Calculated properties

trigonal Co3CuAl2 in P3m1; MACE-MPA-0 (machine-learned potential) (remark: without LO-TO splitting); ω_max(Γ) 296 cm^-1
tetragonal FeMnAl2 in P4/mmm; r²SCAN (remark: doubtful: it relaxed to a cell whose proportions differ from the given one's by over 8%; without LO-TO splitting); ω_max(Γ) 341 cm^-1
monoclinic C10Br8 in P2_1/c; r2SCAN+D3(BJ) (remark: without LO-TO splitting); ω_max(Γ) 1529 cm^-1
TiNi2In in P4/mmm; BEEF-vdW (remark: without LO-TO splitting); ω_max(Γ) 270 cm^-1
tetragonal BaFCl in P4/nmm; GGA-PBEsol (remark: without LO-TO splitting); ω_max(Γ) 283 cm^-1
orthorhombic TaPt in Pmma; PET-OMat-S (machine-learned potential) (remark: without LO-TO splitting); ω_max(Γ) 164 cm^-1
tetragonal Cu2RhAl3 in P4/mmm; BEEF-vdW (remark: without LO-TO splitting); ω_max(Γ) 333 cm^-1
monoclinic Ag2ZnSi2 in C2/m; HSE (remark: without LO-TO splitting); ω_max(Γ) 442 cm^-1